DFT results

At the Stillinger-Weber (force field) level, the (010) surface of Hg3S2Se (Cc, monoclinic) (6.3 Å slab) shows a surface energy of 0.60 J m⁻².